Computed values

| Crystal | Space group | System | Method | Calculated band gap [eV] |
|---|---|---|---|---|
| orthorhombic Ca2MgO3 | No. 71 | at 4.5 GPa | CAM-B3LYP | 9.15 |
| rhombohedral RbTlO2 | No. 166 | - | WC | 0.93 |
| tetragonal LaLuV2O8 | No. 119 | - | DD-r2SCANH | 5.52 |
| cubic Nb2VMn | No. 225 | - | hybrid DFT (HSE06) | 0.00 |
| orthorhombic ordered Cd0.5Zn0.5Te | No. 25 | - | GW (G₀W₀@r2SCAN) | 1.89 |
| orthorhombic VWRhPt | No. 47 | +4.5% shear strain between [100] and [001] | DFT (r2SCAN) | 0.00 |
| MgCdTe2 | Pmn21 | - | hybrid DFT (HSE06) | 2.31 |
| NbTiMo4 | Cmm2 | - | optB88-vdW | 0.00 |